Calculated properties

According to RPBE ΔSCF on r2SCAN+rVV10 geometries, a surface Mo atom (bonded to 10 Mo, and to Cl of the adsorbate; level with the adsorbate-free surface's top heavy atom; one of 8 alike) beside the adsorbed product of the step WCl4* → WCl3* + Cl* (earlier: WCl5 dissociates at its bond to Cl) on bare Mo(110) surface (adsorbate coverage of 0.89 per nm²) (remark: its lab check passed, but had no case like this; the product may have lower forms) has a core-level Mo 3d5/2 binding energy (from the Fermi level, calibrated to one measured line) of 227.70 eV and a core-level Mo 3d5/2 binding-energy shift (relative to the substrate's own line) of -0.19 eV. At the r²SCAN level, O in hcp Ru at the symmetric tilt grain boundary with boundary plane (11-22) and rotation axis [1-100] (most favorable segregation site, 1 solute per 0.95 nm²) shows a shortest O-Ru distance from the solute of 1.96 Å, a Bader charge of the O solute of -1.03 e and a Voronoi volume of the O solute of 9.9 Å³. According to GGA-PBEsol, the band of the bend of OH bonded to Si (the lower in wavenumber of 2 such; one mode per cell) at the reacting site after the step O-SiHCl2* + H2O → O-SiHCl(OH)* + HCl (earlier: SiHCl3 binds at O-H and loses Cl as HCl) on a-SiO2 with 4.1 surface OH sites per nm² (slab model with a cell area of 1.5 nm²) (remark: not checked against measurements; one small patch, and a learned potential made the glass; the product may have lower forms; rough, from few k-points) has an infrared intensity (per cell, summed over both in-plane directions) of 150 km/mol. According to PBEsol on r2SCAN geometries, vacancy-mediated migration of Sn in Ti2N in P42/mnm (at a Ti lattice site with a paired Ti vacancy, rich limits bounded by the pure elements or by spontaneously forming vacancies, no competing compounds included) (remark: the same calculation in r2SCAN missed its lab check; diffusion in real samples may be far faster) has an activation energy of diffusion with equilibrium vacancies (Ti-rich) of 5.14 eV and an activation energy of diffusion with equilibrium vacancies (N-rich) of 2.93 eV. At the r2SCAN-D4//ωB97X-D3(BJ) level, gaseous Ag(dmae) (name: (2-dimethylaminoethoxo)silver) (remark: not checked against measurements) shows a vertical ionization energy of 7.18 eV, an adiabatic ionization energy of 7.12 eV, a vertical electron affinity of 0.75 eV, an adiabatic electron affinity (the anion is rearranged) of 1.06 eV and an anion vertical detachment energy (the anion is rearranged) of 1.54 eV. According to rev-vdW-DF2//r2SCAN+rVV10, the etch step (*N)2(*NH)SnF + HF(g) → (*N)2SnF2···*NH2 (HF adding across the Sn-N back bond (to *NH); Sn in place of the reacting Si atom) on (0001) face of beta-Si3N4 carrying 6.0 NH2 and 6.0 NH groups per square nanometer (lateral cell size: 1.50 nm²) (remark: r2SCAN+rVV10 missed its lab check on barriers; the saddle may be that of another motion) has an activation barrier (from the adsorbed state) of 0.71 eV, a transition-state energy (relative to the separated reactants) of -0.03 eV and a reverse barrier of 1.08 eV. According to PBEsol (partly with r2SCAN force constants) + T-matrix and Boltzmann transport, a Pt-for-Mg substitution (Pt_Mg) in rock salt MgO (charge q = 0, 2S = 2) (remark: the same calculation in r2SCAN missed its lab check; leaves out scattering by the defect's spin or reorientation) has a threshold defect concentration (lowering the lattice thermal conductivity at 300 K by 10%) of 1.7e+19 cm⁻³ and a threshold defect concentration (lowering the lattice thermal conductivity at 300 K by 50%) of 2.9e+20 cm⁻³. According to r2SCAN+rVV10, a loss peak (mostly the symmetric Ge-H stretch of GeH3 bonded to Ge) in the infrared difference spectrum (after less before, reacting groups only, field normal to the surface, 20 cm-1 line width) of the step GeH3* → GeH* + H2(g) (at the two atoms of one dimer (Ge-GeH3 and Ge-H)) on (2×1) Si(001) with H termination everywhere else (slab model with a cell area of 2.4 nm²) (remark: not checked against measurements; this method's intensities are noisy on Si and Ge, and weak ones by twofold or more; the product may have lower forms) has an infrared intensity lost (per cell, as that of one line of the same height) of 40 km/mol. At the PBEsol ΔSCF on r2SCAN geometries level, an added C atom (bonded to 5 Ti at 2.08 to 2.13 Å; in the electrode's outer plane) at C on N's site (in the electrode's outer plane) in a stack of monoclinic HfO2(010) slab contacted on both sides by TiN(001), with a surplus of 3.7 O atoms nm⁻² (remark: atoms' shifts narrowly missed their lab check; one small model of the interface; the oxide's binding energies are probably too high) shows a core-level C 1s binding energy (from the Fermi level, calibrated to one measured line) of 282.25 eV. At the scalar-relativistic Hartree-Fock level, an isolated Ga⁰–Cs⁰ atom pair (zero of energy at infinitely separated atoms, lowest electronic state obtained) (remark: not checked against measurements) shows an interaction energy (1.3 Å apart) of 62.09 eV, an interaction energy (1.4 Å apart) of 44.01 eV, an interaction energy (1.5 Å apart) of 31.47 eV, an interaction energy (1.6 Å apart) of 22.68 eV, an interaction energy (1.8 Å apart) of 12.05 eV and an interaction energy (2 Å apart) of 6.570 eV. According to transition-state theory on ωB97M-V//PBE0-D3(BJ), the gas-phase reaction HfCl3(NEt2) → HfHCl3 + EtN=CHMe (remark: not checked against measurements; the saddle lies below the separated products) has a log10 of the high-pressure rate constant in s⁻¹ (200 °C) of -6.0, a log10 of the high-pressure rate constant in s⁻¹ (300 °C) of -2.7 and a log10 of the high-pressure rate constant in s⁻¹ (400 °C) of -0.3. At the r2SCAN+rVV10 level, an adsorbed tantalum cluster of 5 atoms on clean TiC(100) (most favorable adsorption geometry found, cluster unreacted with the surface) (remark: this method missed its lab check; rests on an intact structure that is metastable against reacting with the surface) shows a binding energy per atom against isolated adatoms (positive if bound) of 0.97 eV, an energy to detach one atom as an isolated adatom of 0.83 eV, an energy per atom relative to the bulk metal of 1.64 eV, a binding energy per atom against free atoms (positive if bound) of 6.66 eV and an energy to split into adsorbed clusters of 3 and 2 atoms of 2.31 eV. At the r²SCAN level, an O atom (bonded to 1 In, 1 Ga and 1 Zn; to 1 In, 1 Ga and 2 Zn without the defect; 2.93 Å from the defect) at an O vacancy (charge +2; the missing O was bonded to 1 Ga and 2 Zn; nearest metals Zn at 2.3 Å, Zn at 3.0 Å, Ga at 3.4 Å, Zn at 3.5 Å and Ga at 3.6 Å) in non-crystalline InGaZnO4 (remark: such values missed their lab check; a learned potential made the glass; includes a lasting rearrangement of the glass) shows a quadrupole coupling C_Q of ¹⁷O of 2.82 MHz and a field-gradient asymmetry η of 0.85. At the transition-state theory on rev-vdW-DF2//r2SCAN+rVV10 level, tricarbonyl(trimethylenemethane)ruthenium adsorbed on a full inhibitor layer of acetic acid (bound by AcOH + OH* → C2H3O2* + H2O; 3.8 per nm²) on OH-terminated disordered RuO2 layer on Ru(0001) at 3.8 OH/nm², modelling native ruthenium oxide (at a gas pressure of 10 Pa, in a 1.57 nm² simulation cell) (remark: not checked against measurements; its electronic state is in doubt; one patch of a glass that a learned potential made; with estimated vibrations) shows a log10 of the equilibrium fractional coverage by the intact molecule, ignoring reactions (250 °C) of -7.4. According to BEEF-vdW on rescaled rev-vdW-DF2 geometries, one P atom filling a single Si vacancy in the uppermost plane of the Ni/Si-terminated NiSi (010) facet (b < a < c setting) (remark: the same calculation in rev-vdW-DF2 missed its lab check on pure metals; run without spin, though it may be magnetic) has a substitution energy (P taken from gaseous PH3 minus 3/2 H2, Si returned to solid Si) of -0.62 eV and a segregation energy (from the like site 5.0 Å deep, negative if this site is favored) of -0.60 eV. At the r²SCAN level, N at an interstitial site (N_i) in baddeleyite (ZrO2) (charge -1, at a 3-fold site of O, C1 symmetry, local vibrational mode: the only one, mainly a stretch of O-N) (remark: the structure may be metastable in r2SCAN) shows a share of the mode's kinetic energy (on the defect's N) of 0.52 and a share of the mode's kinetic energy (on an O 1.49 Å from the defect's N) of 0.46. At the PBE0-D3(BJ)/SMD//B3LYP-D4 with no outer waters level, the aqueous equilibrium [ZrF2(OH)2(H2O)2] + HF + H2O ⇌ [ZrF3(OH)(H2O)4] (remark: not checked against measurements, and ωB97M-V/SMD's mean absolute error on binding constants is 8.1 log units) shows a log10 of the equilibrium constant at 25 °C of 2.5. At the r²SCAN level, an O vacancy in the near-interface region of amorphous Al2O3 on (001)-oriented bixbyite In2O3 (distance to interface 1: 2.4 Å, bixbyite In2O3 side) (remark: one site in one model; shallow levels aren't counted) shows a stable charge across the gap of bixbyite In2O3 of 2 e. According to r²SCAN, an O atom (bonded to 3 In and 1 Ga; 2.73 Å from the defect) at an O vacancy (charge 0; the missing O was bonded to 1 In and 2 Ga; nearest metals Ga at 1.6 Å, Ga at 1.6 Å, In at 2.1 Å, Zn at 3.2 Å and In at 3.2 Å) in amorphous indium gallium zinc oxide with an atomic ratio of In:Ga:Zn = 2:1:1 (remark: not checked against measurements; a learned potential made the glass; with the core hole its sign may differ) has an initial-state O 1s binding-energy shift (relative to its element's mean in the defect-free film) of 0.13 eV and an initial-state O 1s binding-energy shift (relative to the same atom without the defect) of -0.05 eV. According to HSE, an I-for-Ge substitution (I_Ge) in ordered Ge0.25Si0.75 in P-4m2 (alloy with ordered site occupancies) (remark: this method missed its lab check) has a lowest stable charge of 0.00 e. At the ωB97M-V//ωB97X-D3(BJ) level, the gas-phase dissociation EtCOMe⁺ → CH3CHC(O)CH3⁺ (rearranged) + H (parent molecule: 2-butanone) (remark: not checked against measurements) shows a dissociation energy at 0 K of 1.35 eV. According to r2SCAN + Boltzmann transport with a constant relaxation time, La3Tl5 in Cmcm (DFT-r2SCAN optimised structure, b_0 < a_0 < c_0) (remark: this method missed its lab check on Hall coefficients for a constant mean free path) has an ordinary weak-field Hall coefficient at 295 K (negative if electron-like) (field along a) of -3.03 ×10⁻¹⁰ m³/C, an ordinary weak-field Hall coefficient at 295 K (negative if electron-like) (field along b) of -4.87 ×10⁻¹⁰ m³/C, an ordinary weak-field Hall coefficient at 295 K (negative if electron-like) (field along c) of -7.78 ×10⁻¹⁰ m³/C and an ordinary weak-field Hall coefficient at 295 K (negative if electron-like) (averaged over directions) of -5.23 ×10⁻¹⁰ m³/C. According to PBE0-D3(BJ)//ωB97X-D3(BJ), e + PtOBr2 → O + PtBr2+ + 2e (dissociative ionization, gas phase) (remark: not checked against measurements; a ground state's spin is unsure) has a thermochemical threshold energy at 0 K of 12.58 eV. At the ωB97X-D3(BJ) level, gaseous GaHMe⁺ (singlet, cation of: hydrido(methyl)gallium) shows a zero-point energy of 1.168 eV, a lowest harmonic wavenumber of 454 cm-1 and a highest harmonic wavenumber of 3166 cm-1. According to rev-vdW-DF2, the reaction Si2H6* → 2 SiH3* on Mo/Si-terminated tetragonal MoSi2(110) (remark: this method missed its lab check; it probably has a faster way to split) has an energy of the transition state relative to the gas-phase reactant of -1.77 eV. According to ωB97M-V//ωB97X-D3(BJ), the gas-phase dissociative electron attachment e⁻ + Si(OMe)3(O2CH) → Si(OMe)2(O2CH)⁻ (rearranged) + OCH3 (remark: not checked against measurements) has a thermochemical threshold energy at 0 K of 3.17 eV. According to CCSD(T)//ωB97X-D3(BJ), the gas-phase ion-pair formation e⁻ + Ru(dmbd) → Ru⁻ + dmbd⁺ + e⁻ (dmbd: 2,3-dimethylbutadiene) (remark: not checked against measurements; some of this molecule's thresholds have a large triples correction; an atom's spin-orbit lowering may be too small) has a thermochemical threshold energy at 0 K of 10.19 eV. According to harmonic transition-state theory on RPBE//rev-vdW-DF2, the reaction HCOOH* + Cl* → HCOO* + HCl* on W(110) (remark: a lower path, on which other bonds change too, may exist) has a log10 of the forward rate constant in s⁻¹ (200 °C, per site at unit coverages) of 0.6, a log10 of the forward rate constant in s⁻¹ (300 °C, per site at unit coverages) of 2.9, a log10 of the forward rate constant in s⁻¹ (400 °C, per site at unit coverages) of 4.6 and a log10 of the backward rate constant in s⁻¹ (300 °C, per site at unit coverages) of 10.8. According to rev-vdW-DF2, CH3F on the (0001) surface of cobalt (remark: this method missed its lab check) has an adsorption energy (negative if bound) of -0.22 eV and a formation energy (against CH4(g), HF(g) and H2(g)) of 0.89 eV. At the r²SCAN level, an O atom (bonded to 3 In and 1 Zn; 3.84 Å from the defect) at an O vacancy holding one H (charge +1; as H on metal; the missing O was bonded to 4 In; nearest metals In at 2.1 Å, In at 2.2 Å, In at 2.8 Å, Zn at 3.2 Å and In at 3.2 Å) in amorphous In-Zn oxide (In:Zn = 1:1) (remark: such values missed their lab check; a learned potential made the glass; includes a lasting rearrangement of the glass) shows a quadrupole coupling C_Q of ¹⁷O of -3.16 MHz and a field-gradient asymmetry η of 0.74. At the r2SCAN on r2SCAN+rVV10 geometries level, one HCl molecule in amorphous SiOCN with 11% H (modelled as Si40O40N18C10H14) (at one cell's lowest site, centred 2.7 Å from the nearest atom of the undisturbed glass, closest contact H to O 1.74 Å) (remark: not checked against measurements; the glass is a bond-switching model; for the intact gas, which may also react with the glass) shows a solution energy (from the free gas, negative if bound) of -0.37 eV. According to GGA-PBEsol, Ni in Fm-3m (under uniaxial tension along [110], all other stress components relaxed) has a lowest phonon frequency (over a small supercell's wavevectors without the translations, negative if imaginary, at 7.5% tensile strain) of 2.06 THz.